First-principles data

SG4 gives θ-TaN [P-6m2] a N(E) within ~0.4 eV of EF of 0.060 states/eV per atom. PBEsol gives the Va_{Au}⁰ defect in AuZn [P2₁3, no. 198] (calculated in a cell of 32 atoms) a N(E) within ~0.4 eV of EF of 0.280 states/eV per atom.